Within r²SCAN, Mo at the Σ27 (115)[1-10] symmetric tilt grain boundary of fcc Cu (replacing Cu, 3.01 solute atoms per nm²) (remark: may depend on the cell's size) is found to have a shortest Mo-Mo distance of 2.53 Å, a shortest Mo-Cu distance of 2.65 Å, a Bader charge of the Mo solute of 0.45 e and an expansion normal to the boundary, relative to the clean one of 0.09 Å.